Calculated properties

Q: What does r2SCAN on HSE06 geometries give for B on C's site next to Mg on C's site in C [Fd-3m] (charge 0, spin 1/2, about Cs symmetry, nucleus: C with 4 C at 1.53 to 1.55 Å, 2.33 Å from the atom with the most spin) (remark: in a test radical the isotropic part was over 25% off the all-electron value)?
A: The isotropic ¹³C hyperfine coupling a is 29.7 MHz and the axial ¹³C hyperfine coupling b (A∥ = a + 2b) is 5.12 MHz.

Q: What does DFT-HSE06 give for vanadium at the Si position in 4H-silicon carbide (4H polytype, charge -1, spin 1, on the quasi-cubic site of Si, about C3v symmetry, nucleus: C with 3 Si at 1.84 to 1.85 Å and 1 V at 2.03 Å, 2.03 Å from the atom with the most spin, mean of 3 alike)?
A: The isotropic ¹³C hyperfine coupling a is -12.5 MHz, the axial ¹³C hyperfine coupling b (A∥ = a + 2b) is 0.41 MHz, the net spin on the atom (in its Voronoi cell) is -0.001 electrons, the net s spin on the atom (in its PAW sphere) is -0.004 electrons and the net p spin on the atom (in its PAW sphere) is -0.019 electrons.